Simulation summary

wurtzite ZnO (P63mc), Cu on Zn's site next to Ga on Zn's site, charge 0 by r2SCAN (remark: such values missed their lab check, which had only other elements) → initial-state Zn 2p BE shift vs. pristine bulk (one atom, 4.3 Å from defect center) 0.22 eV, initial-state Zn 2p BE shift vs. pristine bulk (one atom, 4.4 Å from defect center) 0.22 eV, initial-state Zn 2p BE shift vs. pristine bulk (one atom, 4.5 Å from defect center) 0.21 eV, initial-state Zn 2p BE shift vs. pristine bulk (one atom, 4.7 Å from defect center) -0.10 eV, initial-state Zn 2p BE shift vs. pristine bulk (one atom, 5.1 Å from defect center) 0.21 eV